| compound | symmetry | case | theory | remark | result |
|---|---|---|---|---|---|
| (Sr, Ge)-codoped w-AlN with Sr on 4.17% and Ge on 4.17% of cation sites | - | fully relaxed, single Al44Sr2Ge2N48 SQS | r2SCAN+rVV10 | - | crystallographic density 3.517 g/cm^3; effective frequency of polar phonons polarised perpendicular to c 645 cm^-1; effective polar phonon frequency parallel to c 558 cm^-1 |
| bare TiN(100) | - | reaction [C2H3O2]* + WF6 → F* + [C2H3O2]WF5* at a full inhibitor layer of acetic acid (bound by AcOH → C2H3O2* + ½ H2; 5.6 per nm²), 1.78 nm² cell | optB88-vdW//r2SCAN+rVV10 | not checked against measurements; an unconfirmed saddle; its electronic state is in doubt; the adsorbed precursor is ionized, so this holds only at about one per cell | energy barrier with respect to the adsorbed state 0.80 eV |
| isolated slab with 6 metal-atom layers built from bulk ferroelectric Pca21 ZrO2 in the (101) orientation | - | P along c, adsorption of 1 OH⁻ on the P+ surface and 1 H⁺ on the P− surface per 37 Å² | HSE06 on r2SCAN+rVV10 geometries | not checked against measurements; sensitive to the arrangement of H; the k-mesh can miss a band edge | electron affinity from the bulk CBM at the positive polar surface 1.45 eV; E_vac − E_CBM(bulk) at the negative polar face 1.42 eV |
| reaction Ru(MeCp)* → Ru* + (MeCp)* on Ru(0001) | - | - | optB88-vdW//rev-vdW-DF2 | this method puts whole depositions too far uphill | energy change of the surface reaction, each species adsorbed on its own 0.14 eV |
| InGaZnO4 (space group R3m) doped with 3.1×10²¹ cm⁻³ Ta on 25% of the Zn sites | - | Ga/Zn layer-ordered crystal, periodic neutral dopants on Cs sites, pristine r2SCAN cell, no SOC | LAK on r2SCAN geometries | the same calculation in HSE06 missed its lab check; another form is close in energy, and other methods may prefer it; the mass is rough, as the band is strongly mixed | electron optical mass 0.846 m₀; unscreened plasma energy ħω_p 3.16 eV |
| clean InP(110) surface after uptake of 16.3 Cl atoms/nm² | - | removal of one surface atom as InCl3(g), 1.47 nm² supercell | RPBE//r2SCAN+rVV10 | not checked against measurements; a rebuilt layer, which a real surface needn't reach; an upper bound | minimum removal energy over the sites sampled, any ligands coming from the surface -0.42 eV |
| a 5-atom W cluster on α-cristobalite SiO2(101) with 4.9 Cl per nm² | - | lowest form found, unreacted with the surface | r2SCAN+rVV10 | this method missed its lab check; rests on an intact structure that is metastable against reacting with the surface | energy gain per atom on clustering of isolated adatoms (positive if clustering is favorable) 3.82 eV; E_f/atom, referenced to the bulk metal 4.20 eV; mean adsorption energy per atom relative to free atoms (positive = exothermic) 4.16 eV; E_frag (3 + 2 atoms, fragments adsorbed) 7.26 eV |
| α-quartz GeO2 | P3121 | N on O's site, charge 0, spin 1/2, about C1 symmetry, nucleus: O with 2 Ge at 1.74 to 1.75 Å, 2.89 Å from the atom with the most spin | HSE06 | - | smallest-magnitude principal value of the ¹⁷O hyperfine tensor -1.85 MHz; oxygen-17 hyperfine interaction tensor eigenvalue with the middle absolute value -2.01 MHz; principal component of A(¹⁷O) with the largest absolute value -13.6 MHz; core correction A1c to the ¹⁷O Fermi-contact hyperfine coupling 2.93 MHz |